First-principles data

crystal & space group & functional & remark & formation energy [eV per atom] \\
\hline
ZnCa2Sb2 & C2/m & SG4 & - & -0.69 \\
Ca3BaSe4 & Cmmm & LDA & doubtful: it includes the strain energy of another functional's geometry & -2.02 \\
LiBiS & P21/m & rev-vdW-DF2 & - & -0.78 \\
Sc4BSb2 & I4/mmm & PBEsol & - & -0.79 \\
HgPbSe2 & P3m1 & LDA & doubtful: it includes the strain energy of another functional's geometry & -0.28 \\
Zr2Fe8Co13B6 & Fm-3m & PBE & - & -0.24 \\
Al4ScLa & Pmma & SevenNet-l3i5 (machine-learned potential) & - & -0.48 \\
Al4B2As5Sb & P3m1 & SevenNet-0 (machine-learned potential) & - & -0.10 \\
SrHfP2O8 & P-3 & AM05 & doubtful: it includes the strain energy of another functional's geometry & -2.84 \\
In6AgBa & P4/mmm & MS2 & doubtful: it includes the strain energy of another functional's geometry & -0.29 \\
NbSn3SSe7 & P3m1 & SCAN+rVV10 & - & -0.47 \\
V2FeTeSe5 & Cm & r2SCAN+rVV10 & doubtful: it includes the strain energy of another functional's geometry & -0.50 \\
Sn3GePb10 & R3m & MS2 & doubtful: it includes the strain energy of another functional's geometry & 0.26 \\
Mn4WTa5 & P4/mmm & LDA & doubtful: it includes the strain energy of another functional's geometry & -0.18 \\
Zr4MgSr3O12 & P-42m & SevenNet-l3i5 (machine-learned potential) & - & -3.09 \\
SnAuSc & P-6m2 & OFR2 & - & -0.64 \\
Ru3Fe & Pmm2 & RPA@r2SCAN & - & 0.06 \\
Pd3Sn & Fm-3m & LDA & - & -0.47 \\
C4H10Br2CuN10 & P-1 & r2SCAN & doubtful: it includes the strain energy of another functional's geometry & -0.07 \\
Pt2PdMn3 & P3m1 & PBEsol & not the ground state & 0.06 \\
NiY5Se4 & I4/m & MACE-MPA-0 (machine-learned potential) & - & -1.51 \\
Al4Pt6CaSr & P6/mmm & HSE06 & - & -1.18 \\
Al8P7As & Fmm2 & PBEsol & - & -0.56 \\
MnFe8Pt2Pd & Amm2 & HSE06 & not the ground state; doubtful: it includes the strain energy of another functional's geometry & -0.27 \\
Ag2Te2S & C2/m & HSE06 & doubtful: it includes the strain energy of another functional's geometry & -0.01 \\
Mo3Nb3SiGe & R3 & PET-OMAD-S (machine-learned potential) & - & -0.35 \\
Ta4Fe2NiPtSn4 & I-4 & LDA & doubtful: it includes the strain energy of another functional's geometry & -0.28 \\
ZnSn2CdO4 & Cmmm & r2SCAN & - & -0.99 \\
Hf2ZrSe5Te & P3m1 & MACE-MPA-0 (machine-learned potential) & doubtful: it includes the strain energy of another functional's geometry & -1.26 \\
NaSc2SbO6 & R3 & PBEsol & - & -2.64 \\
GaInAs2 & P3m1 & rSCAN & doubtful: it includes the strain energy of another functional's geometry & -0.38 \\
W2VTaC3 & R3m & PET-OMat-S (machine-learned potential) & - & -0.22 \\